RPA@r2SCAN run on PbWO3 (Pm-3m) finished: enthalpy of formation = -1.60 eV per atom
HSE06 run on Au2In3Ag (P-4m2) finished: enthalpy of formation = -0.18 eV per atom